Simulation summary

[r2SCAN + spin-orbit coupling] LiSrN (P42/mmc), mobile holes (h⁺) (remark: The undoped crystal's own electrons and holes change the coefficient by 10 μV/K or more up to 10¹⁸ per cm³ at 600 K and up to 10¹⁹ at 900 K, and the second set's often at heavier doping and lower temperature too. Those values, of which some even have their sign reversed, hang on the gap, and on giving electrons and holes the same relaxation time. r2SCAN usually makes a gap too narrow. HSE06 gives these bands a gap of 1.14 eV): Seebeck coefficient S at T = 600 K and doping concentration 1e+18 cm⁻³ = 566 μV/K, Seebeck coefficient S at T = 600 K and doping concentration 1e+19 cm⁻³ = 466 μV/K, Seebeck coefficient S at T = 600 K and doping concentration 1e+20 cm⁻³ = 272 μV/K, Seebeck coefficient S at T = 600 K and doping concentration 1e+21 cm⁻³ = 107 μV/K
[HSE06 + spin-orbit coupling] Ag2AlBO4 (I-4), mobile holes (h⁺) (remark: The holes are so heavy that they may hop rather than move in bands, which the calculation assumes): Seebeck coefficient S at T = 600 K and doping concentration 1e+18 cm⁻³ = 866 μV/K, Seebeck coefficient S at T = 600 K and doping concentration 1e+19 cm⁻³ = 668 μV/K, Seebeck coefficient S at T = 600 K and doping concentration 1e+20 cm⁻³ = 470 μV/K, Seebeck coefficient S at T = 600 K and doping concentration 1e+21 cm⁻³ = 270 μV/K
[r2SCAN + spin-orbit coupling] ramsdellite TiO2 (Pnma), conduction electrons: Seebeck coefficient S at T = 600 K and doping concentration 1e+18 cm⁻³ = -790 μV/K, Seebeck coefficient S at T = 600 K and doping concentration 1e+19 cm⁻³ = -592 μV/K, Seebeck coefficient S at T = 600 K and doping concentration 1e+20 cm⁻³ = -394 μV/K, Seebeck coefficient S at T = 600 K and doping concentration 1e+21 cm⁻³ = -206 μV/K
[HSE06 + spin-orbit coupling] CuGa2AsTe2 (I-4m2), conduction electrons: Seebeck coefficient S at T = 600 K and doping concentration 1e+18 cm⁻³ = -418 μV/K, Seebeck coefficient S at T = 600 K and doping concentration 1e+19 cm⁻³ = -267 μV/K, Seebeck coefficient S at T = 600 K and doping concentration 1e+20 cm⁻³ = -153 μV/K